PET-MAD-S 1.6 (machine-learned potential) predicts that the (010) FeB-type hafnium monosilicide surface (d_slab = 7.6 Å) has a surface formation energy of 2.05 J/m2.
LDA predicts that a sheet of InGaSeTe in Cm (2 layers) has an electron affinity (EA) of 4.63 eV.
r2SCAN gives monoclinic Pt₆SiGe₃ in C2/m (remark: doubtful: it includes the strain energy of another functional's geometry) a ΔEf of -0.49 eV per atom.
Experiment gives undoped Ag3AsS3 (R3c) a band gap of 2.0 eV (approximate). PBE gives Si substituting for As in Ag3AsS3 in R3c (1 in 4) a calculated largest spacing between adjacent energy levels near the Fermi level of 0.732 eV and a calculated HOMO-LUMO gap of 0.000 eV.